{"compound": "Ti-Ga compound Ti5Ga4", "space_group": "P63/mcm", "system": "-1.6% biaxial strain in the (0001) plane", "method": "r2SCAN meta-GGA", "ε_⊥ (normal to the (0001) plane) [%]": 0.950}
{"compound": "GaBP2", "space_group": "R3m", "system": "-3% biaxial strain in the (0001) plane", "method": "r2SCAN meta-GGA", "ε_⊥ (normal to the (0001) plane) [%]": 1.005}
{"compound": "WSeTe", "space_group": "P63mc", "system": "-0.75% biaxial strain in the (0001) plane", "method": "PBE+D3(BJ)", "ε_⊥ (normal to the (0001) plane) [%]": 0.310}
{"compound": "Ge7Si", "space_group": "P3m1", "system": "+3% biaxial strain in the (0001) plane", "method": "DFT (PBEsol)", "ε_⊥ (normal to the (0001) plane) [%]": -1.119}
{"compound": "gallium aluminum nitride Ga5AlN6", "space_group": "R3", "system": "-2.4% biaxial strain in the (0001) plane", "method": "r2SCAN meta-GGA", "ε_⊥ (normal to the (0001) plane) [%]": 1.151}
{"compound": "indium aluminum oxide InAlO3", "space_group": "R32", "system": "+0.5% biaxial strain in the (0001) plane", "method": "DFT (PBEsol)", "ε_⊥ (normal to the (0001) plane) [%]": -0.418}
{"compound": "Pb6S5Se", "space_group": "P-3m1", "system": "+4.5% biaxial strain in the (0001) plane", "method": "DFT (PBE)", "ε_⊥ (normal to the (0001) plane) [%]": -4.570}
{"compound": "bismuth selenide Bi2Se", "space_group": "P-3m1", "system": "-0.5% biaxial strain in the (0001) plane", "method": "r2SCAN+D3(BJ)", "ε_⊥ (normal to the (0001) plane) [%]": 0.457}
{"compound": "scandium nitride ScN", "space_group": "P63/mmc", "system": "-0.75% biaxial strain in the (0001) plane", "method": "DFT-LDA", "ε_⊥ (normal to the (0001) plane) [%]": 0.345}
{"compound": "CdZnTe2", "space_group": "P3m1", "system": "-1% biaxial strain in the (0001) plane", "method": "r2SCAN meta-GGA", "ε_⊥ (normal to the (0001) plane) [%]": 0.629}
{"compound": "Si3Ge2Sn", "space_group": "P3m1", "system": "+3.6% biaxial strain in the (0001) plane", "method": "DFT (PBEsol)", "ε_⊥ (normal to the (0001) plane) [%]": -1.570}
{"compound": "Hf-Au-Ga compound HfAuGa", "space_group": "P-6m2", "system": "+4.5% biaxial strain in the (0001) plane", "method": "DFT (PBE)", "ε_⊥ (normal to the (0001) plane) [%]": -3.331}
{"compound": "β-Sn3N4", "system": "+3% biaxial strain in the (0001) plane", "method": "DFT (PBEsol)", "ε_⊥ (normal to the (0001) plane) [%]": -1.472}
{"compound": "calcite LuBO3", "space_group": "R-3c", "system": "+2% biaxial strain in the (0001) plane", "method": "r2SCAN meta-GGA", "ε_⊥ (normal to the (0001) plane) [%]": -2.481}
{"compound": "K2BiAsSnS6", "space_group": "P3", "system": "+1% biaxial strain in the (0001) plane", "method": "r2SCAN meta-GGA", "ε_⊥ (normal to the (0001) plane) [%]": -0.476}
{"compound": "O3-NaScO2", "space_group": "R-3m", "system": "+1.5% biaxial strain in the (0001) plane", "method": "DFT (PBEsol)", "ε_⊥ (normal to the (0001) plane) [%]": -0.692}
{"compound": "magnesium sulfide MgS", "space_group": "P63mc", "system": "+1.2% biaxial strain in the (0001) plane", "method": "DFT-LDA", "ε_⊥ (normal to the (0001) plane) [%]": -1.181}
{"compound": "Hf-Zr compound HfZr", "space_group": "P-6m2", "system": "-1% biaxial strain in the (0001) plane", "method": "DFT (PBEsol)", "ε_⊥ (normal to the (0001) plane) [%]": 0.778}
{"compound": "YScO3", "space_group": "P63/mmc", "system": "+3% biaxial strain in the (0001) plane", "method": "DFT (PBE)", "ε_⊥ (normal to the (0001) plane) [%]": -2.901}
{"compound": "WC-type NbN", "system": "-1% biaxial strain in the (0001) plane", "method": "DFT (PBEsol)", "ε_⊥ (normal to the (0001) plane) [%]": 0.379}
{"compound": "cobalt nickel silicide Co3NiSi8", "space_group": "R-3m", "system": "+2% biaxial strain in the (0001) plane", "method": "DFT (PBE)", "ε_⊥ (normal to the (0001) plane) [%]": -1.342}
{"compound": "HfSeS", "space_group": "P-3m1", "system": "+1.5% biaxial strain in the (0001) plane", "method": "PBE+D3(BJ)", "ε_⊥ (normal to the (0001) plane) [%]": -0.593}
{"compound": "Ni4GeSi3", "space_group": "R3", "system": "-0.5% biaxial strain in the (0001) plane", "method": "DFT (PBE)", "ε_⊥ (normal to the (0001) plane) [%]": 0.555}
{"compound": "vanadium sulfide VS2", "space_group": "P-3m1", "system": "+3.6% biaxial strain in the (0001) plane", "method": "PBE+D3(BJ)", "ε_⊥ (normal to the (0001) plane) [%]": -2.242}